Simulation summary

cubic Ta(110)/TiO₂(101) [I4₁/amd] junction; r²SCAN+rVV10 (remark: this method failed a lab check: work of separation); work of separation 2.29 J/m²